| Crystal | Space group | System | Theory | Remark | Result |
|---|---|---|---|---|---|
| Zn₂BiVO₆ | P1̄ | Ge substituting for Bi, 1/4 substitution | r2SCAN+rVV10 | - | substitution energy 0.91 eV |
| ordered GaP₀.₄Sb₀.₆ | Imm2 | (100) face, 8.3 Å thick | LDA | - | electron affinity 4.23 eV |
| Sr₅Ca | P6̄2m | - | r2SCAN | - | formation energy 0.01 eV per atom |
| MnRhTe | F4̄3m | (110) face, 10.7 Å thick | HSE06 | doubtful: it includes the strain energy of another functional's geometry | surface energy 0.93 J/m² |
| antiperovskite Sc₃InN | - | Pb substituting for In, 1/7 substitution | HISS | - | density of states within about 0.4 eV of the Fermi level 0.414 states/eV per atom |
| KNaS | P4/nmm | neutral K monovacancy, cell size N_atoms = 24 | AM05 | - | net spin moment of the cell 0.975 μB; largest spin moment on one atom 0.150 μB |
| Pd₂AuCuSn₄ | P3̄m1 | (112̄0) face, 10.3 Å thick | LDA | - | work function 4.66 eV |
| Pt₈PdAl₂ | C2/m | (001) face, 11.9 Å thick | optB88-vdW | - | work function 5.03 eV |
| Zr5Ga3O | P63/mcm | Hf substituting for Zr (17-fold site), 1 in 20 | r2SCAN+SOC | - | density of states within about 0.4 eV of the Fermi level 0.546 states/eV per atom |
| Fe4Al3 | - | (001) film, about 10 Å thick ({100} on the underlying cubic axes) | LDA | - | net magnetic moment 1.03 μB per atom |
| Co3GaGe2 | P6/mmm | neutral O interstitial, 36-atom cell, from the pure elements | r2SCAN | doubtful | formation energy -0.07 eV |
| ordered Cd₀.₅Zn₀.₅O | P2 | Ga substituting for Cd (site 2 of 2), 1/6 substitution | BEEF-vdW | - | calculated gap between filled and empty levels 0.000 eV |
| Pd2Si | P31m | Ge substituting for Pd (4-fold site), 1 in 18 | PET-MAD-S 1.6 (machine-learned potential) | - | substitution energy 2.73 eV |
| Zr5Ge3O | P-31m | Hf substituting for Zr (8-fold site), 1 in 30 | PBEsol | - | density of states within about 0.4 eV of the Fermi level 0.433 states/eV per atom |
| Mg₂Zn₆S₇Se | Cm | neutral Mg monovacancy (site 2 of 2), cell size N_atoms = 32 | LDA | doubtful: the moment doesn't fit the electron count, so bands are partly filled on this k-mesh | net spin moment of the cell 1.723 μB; largest spin moment on one atom 0.483 μB |
| Ni₆Ag₂CoCu₃Sn₄ | Cm | - | PBEsol | - | net magnetic moment 0.05 μB per atom |
| YZrZn₂ | P4/mmm | (110) face, 9.6 Å thick | r2SCAN | - | mean distance to the nearest neighbour 2.865 Å; distance between the film's outermost nuclei 7.814 Å; shortest distance between two atoms 2.778 Å |
| Pd₂Au₃In | Fddd | - | HISS | - | density of states within about 0.4 eV of the Fermi level 0.235 states/eV per atom |
| RhNiP | P6̄2m | - | HSE06 | - | calculated band gap 0.00 eV |
| Sn₂HfSiO₆ | R3 | nanosheet, 1 ML | HSEsol | - | electron affinity 1.53 eV |
| ZrIr₂In | I4/mmm | Sn substituting for In, 1/8 substitution | mBEEF | - | density of states within about 0.4 eV of the Fermi level 0.256 states/eV per atom |
| monoclinic AlNbO₄ | - | Ir substituting for Nb, dopant: Ir, 25% | r2SCAN | - | net spin moment of the cell 2 μB |
| Mg₂AlGa₃S₄Se₄ | P1 | - | TASK | doubtful | hole mass (harmonic mean over directions) 1.277 m_e |
| Sc₂Cu₂Sn | P4/mbm | (101) face, 4.7 Å thick | r2SCAN | - | surface energy 1.51 J/m² |
| Ba₃In₂Bi₄ | - | film, in (010) orientation,, slab thickness of about 7 Å, indexed in the ordered cell, In atoms nearest the surface replaced with Tl | WC | - | density of states within about 0.2 eV of the Fermi level 0.332 states/eV per atom |
| Mg2Cu3Ge | P63/mmc | Fe substituting for Cu, 1 in 18 | PBEsol | - | density of states within about 0.4 eV of the Fermi level 0.285 states/eV per atom; spin polarisation near the Fermi level -19.79 %; net spin moment of the cell 2.075 μB; largest spin moment on one atom 1.912 μB |
| Ir5AuZn6 | Immm | neutral Au-on-Ir antisite (site 3 of 3), 24-atom cell | LDA | - | density of states within about 0.4 eV of the Fermi level 0.376 states/eV per atom |
| HfTiSnS₆ | P1 | - | r2SCAN+D3(BJ) | - | hole mass (harmonic mean over directions) 0.889 m_e |
| rocksalt SrS | - | (001) face, 9.0 Å thick | AM05 | doubtful: it includes the strain energy of another functional's geometry | surface energy 0.43 J/m² |
| D019 WIr₃ | - | (0001) face, 8.8 Å thick | r2SCAN+rVV10 | - | work function 5.48 eV |
| Y₄Rh₃Bi₈ | P4̄m2 | neutral Y antisite on the Bi site (site 2 of 4), cell size N_atoms = 30 | PBEsol | doubtful | density of states within about 0.4 eV of the Fermi level 0.680 states/eV per atom |
| YNbAsO | P4/nmm | (100) face, 3.9 Å thick | TM | doubtful: it includes the strain energy of another functional's geometry | surface energy 1.54 J/m² |